{"formula": "low-density a-InGaZnO4 (ρ = 4.75 g/cm³)", "case": "In atom (bonded to 5 O; 3.81 Å from the defect) at an O vacancy holding one H (charge -1; as H on metal; the missing O was bonded to 2 In and 1 Ga; nearest metals Ga at 1.6 Å, In at 2.3 Å, Ga at 3.3 Å, In at 3.6 Å and In at 3.7 Å)", "xc": "HSE06 on r2SCAN geometries", "remark": "such values missed their lab check, which had only other elements; a learned potential made the glass; metals trap two of the electrons, and in HSE06 such forms are almost never as stable as charge +1", "indium-115 quadrupolar coupling C_Q [MHz]": 250}
{"formula": "free-standing rock-salt (Fm-3m) ZnO(100) slab with 12 cation layers", "case": "without adsorbed species", "xc": "r2SCAN+rVV10", "remark": "not checked against measurements", "mean Bader charge of the cations in cation layer 1, counted inward from the surface and averaged over the two faces [e]": 1.30, "mean Bader charge of the cations in cation layer 2, counted inward from the surface and averaged over the two faces [e]": 1.31, "mean Bader charge of the cations in cation layer 3, counted inward from the surface and averaged over the two faces [e]": 1.32, "mean Bader charge of the cations in cation layer 4, counted inward from the surface and averaged over the two faces [e]": 1.32, "mean Bader charge of the cations in cation layer 5, counted inward from the surface and averaged over the two faces [e]": 1.32, "mean Bader charge of the cations in cation layer 6, counted inward from the surface and averaged over the two faces [e]": 1.32}
{"formula": "the hcp Ru(10-10) / 15.6 O atoms per nm² / hcp Ru(10-10) junction", "case": "listed from the bottom up, close-packed rows parallel", "xc": "RPBE", "remark": "the same calculation in r2SCAN missed its lab check; an idealized interface", "work of separation at the weakest cut [J/m^2]": 0.67}
{"formula": "bare Mo(110) against amorphous Si3N4 having 4.3 NH2 and 4.3 NH sites per nm²", "case": "initial uptake of MoCl5 after the inhibitor CF3COOH (100 Pa; a layer with a one-molecule gap in each cell wherever it stays), precursor partial pressure 10 Pa", "xc": "transition-state theory on optB88-vdW//r2SCAN+rVV10 (no better than guessing on published processes)", "remark": "r2SCAN+rVV10 missed its lab check on sticking probabilities; first steps on ideal surfaces, not a film's selectivity; one patch of a glass that a learned potential made; the limits are for a further step that takes 1 s or no time; the slab has a lower form; this approach missed its lab check on selectivity; uptake on Mo(110) is rough; uptake on Si3N4 is rough", "lower bound on the base-10 logarithm of the uptake rate on Mo(110) relative to Si3N4 at 250 °C": 2.4, "lower bound on the base-10 logarithm of the uptake rate on Mo(110) relative to Si3N4 at 400 °C": -1.0, "upper limit of log10 of the uptake rate on Mo(110) over that on Si3N4 at 250 °C": 5.7, "upper limit of log10 of the uptake rate on Mo(110) over that on Si3N4 at 400 °C": 5.5}
{"formula": "elementary step SiHI* + * → SiH* + I* on C54-TiSi2(111) with Si termination", "xc": "rev-vdW-DF2", "remark": "not checked against measurements", "ΔrE for separately adsorbed species [eV]": -0.12}
{"formula": "wurtzite aluminum nitride", "case": "B_Al–V_Al complex, charge -2, spin 1/2, about C1 symmetry, nucleus: Al with 4 N at 1.88 to 1.90 Å, 4.65 Å from the atom with the most spin", "xc": "HSE", "remark": "the isotropic part lacks core polarization", "aluminum-27 A-tensor principal value closest to zero [MHz]": 3.35, "intermediate-magnitude principal value of the ²⁷Al hyperfine tensor [MHz]": 3.37, "largest-magnitude principal value of the ²⁷Al hyperfine tensor [MHz]": 5.67}
{"formula": "clean RuAl(110) slab", "case": "surface Ru atom (bonded to 6 Al and 4 Ru, and to 2 Cl of the adsorbate; 0.2 Å above the adsorbate-free surface's top heavy atom) beside reacted WCl6 (split into Cl4W (on Al and Ru) and 2 × Cl (on Al and Ru)), 1.00 nm⁻² coverage", "xc": "r2SCAN ΔSCF on r2SCAN+rVV10 geometries", "remark": "its lab check passed, but had no case like this; its calibration, in a metal, may not carry over; other products may be lower", "Ru 3d5/2 BE (vs. EF, one-point calibration to experiment) [eV]": 278.88}
{"formula": "the reaction Cu(dmap)2(g) + H2(g) → Cu(s) + 2 Hdmap(g)", "case": "Hdmap: 1-dimethylamino-2-propanol, dmap: 1-dimethylamino-2-propoxide", "xc": "RPBE//rev-vdW-DF2", "remark": "this method missed its lab check, putting depositions too far uphill", "electronic reaction energy ΔEr [eV]": -1.83, "thermodynamic driving force as ΔG of reaction at 200 °C, each gas at 1 bar [eV]": -1.96, "thermodynamic driving force as ΔG of reaction at 300 °C, each gas at 1 bar [eV]": -2.03, "thermodynamic driving force as ΔG of reaction at 400 °C, each gas at 1 bar [eV]": -2.09}
{"formula": "Al2O3", "sg": "R-3c", "case": "corundum-type structure, in uniaxial strain normal to (0001), lateral lattice held", "xc": "r²SCAN", "lowest phonon frequency at 12% tensile strain (small-supercell wavevectors, translational modes excluded, negative if imaginary) [THz]": 4.78}
{"formula": "hydroxylated bixbyite In2O3(111) with 3.4×10¹⁴ cm⁻² bridging OH groups", "case": "reaction OH* + aniline → NHPh* + H2O (surface group's replacement), 1.78 nm² simulation cell", "xc": "HSE06-D3(BJ)//r2SCAN+rVV10", "remark": "not checked against measurements", "adsorption energy before reaction (negative if bound) [eV]": -1.78, "overall reaction energy at the best site found, separated reactants to separated products [eV]": -0.47}
{"formula": "the gas-phase dissociation RuOF → RuF + O", "xc": "B2GP-PLYP-D3(BJ)//ωB97X-D3(BJ)", "remark": "not checked against measurements; a ground state's spin is unsure; spin-contaminated", "BDE at 0 K [eV]": 5.35}
{"formula": "BaAlGe", "sg": "P-6m2", "case": "after r2SCAN structural relaxation", "xc": "r2SCAN + Boltzmann transport with a constant relaxation time", "remark": "this method missed its lab check on Hall coefficients for a constant mean free path; the lattice has imaginary phonons at 295 K in one or more functionals; so anisotropic that a polycrystal's value can lie far from the mean", "weak-field ordinary Hall coefficient at 295 K with the magnetic field along the a axis [×10⁻¹⁰ m³/C]": 5.14, "weak-field ordinary Hall constant at 295 K for a c-axis field (positive if hole-like) [×10⁻¹⁰ m³/C]": -2.94, "ordinary ⟨RH⟩ (295 K, B → 0, orientation average) [×10⁻¹⁰ m³/C]": 2.45}